DFT results

Compound  Symmetry  Case  Method  Remark  Surface energy [J/m²]
(0 1 0) Cu2CdGeS3Te surface  Cm, monoclinic  11.9 Å thick film  DFT (PBEsol)  -  0.51
Co2AgAl  P-6m2  (11-20) surface, 6.7 Å film  r²SCAN+rVV10  doubtful: it includes the strain energy of another functional's geometry  1.72
(1 0 0) LaRhNiSi2 surface  I-4m2, tetragonal  6.1 Å thick film  DFT (PBEsol)  -  1.63
Ag2CdGeSe3Te  Cm  (010) surface, 16.8 Å film  PET-OMAD-S (machine-learned potential)  -  0.34
ScInSe2  R-3m  (11-20) surface, 3.9 Å film  HSE06 hybrid DFT  -  0.33
La9Ga4  I4/m  (101) surface, 14.0 Å film  BEEF-vdW  doubtful: it includes the strain energy of another functional's geometry  0.94
(11-20) Zr4C3P surface  R-3m, rhombohedral  6.7 Å thick film  r²SCAN+SOC  doubtful: it includes the strain energy of another functional's geometry  2.68
(10-10) Ni3Cu5In4 surface  P-3m1, trigonal  7.4 Å thick film  r²SCAN+rVV10  -  1.49
Mg2PbF6  P-31m  (11-20) surface, 10.6 Å film  SevenNet-0+D3(BJ) (machine-learned potential)  -  0.68
(11-20) ZrTiB4 surface  P6/mmm, hexagonal  7.7 Å thick film  HSE06 hybrid DFT  doubtful: it includes the strain energy of another functional's geometry  4.01
(10-10) PtCu4Ga surface  P-3m1, trigonal  10.8 Å thick film  AM05  doubtful: it includes the strain energy of another functional's geometry  1.75
(1 1 0) FeZn surface  P4/mmm, tetragonal  5.4 Å thick film  MACE-MPA-0 (machine-learned potential)  -  1.49
Pb2SeTe  I41/amd  (101) surface, 11.2 Å film  DFT-LDA  doubtful: it includes the strain energy of another functional's geometry  0.35
Nb4VIr5  P4/mmm  (101) surface, 11.2 Å film  r2SCAN meta-GGA  -  2.88
(1 0 0) CdZn2SeTe2 surface  I-4m2, tetragonal  8.6 Å thick film  PBEsol+D3  -  0.47
(0 1 0) CsK2Br3 surface  Immm, orthorhombic  3.4 Å thick film  HSE06 hybrid DFT  -  0.10
CaAuBi  F-43m  (110) surface, 14.5 Å film  HSE06 hybrid DFT  doubtful: it includes the strain energy of another functional's geometry  0.66
(1 0 0) Li4CuNCl2 surface  Immm, orthorhombic  3.6 Å thick film  r²SCAN+D3(BJ)  -  0.89
(10-10) NiAs-type niobium monosulfide surface  -  16.9 Å thick film  DFT (PBEsol)  -  1.10
(11-20) Mn2AuN surface  R-3m, rhombohedral  7.2 Å thick film  WC  doubtful: it includes the strain energy of another functional's geometry  2.02
Hf2Zr3N4  P-3m1  (10-10) surface, 8.3 Å film  DFT (PBEsol)  -  2.65
(0 1 0) CsZnAs surface  C2/m, monoclinic  4.2 Å thick film  DFT (PBEsol)  -  0.53
(1 0 1) Pu2Pd2In surface  P4/mbm, tetragonal  6.9 Å thick film  DFT-LDA  not the ground state; doubtful: it includes the strain energy of another functional's geometry  1.48
(1 1 0) Ta2Ru3IrAl2 surface  P4mm, tetragonal  6.5 Å thick film  r2SCAN meta-GGA  -  2.32